First-principles data

CaScPt2Al (I-4m2)
functional: r2SCAN meta-GGA
cell parameter a: 4.188 Å
cell parameter along the c axis: 11.64 Å
D$_{calc}$: 8.171 g/cm³
average nearest-neighbor distance: 2.747 Å